When ScGaAl (P-6m2, No. 187) is calculated with r2SCAN, the mean atomic volume is 17.7 Å3/atom.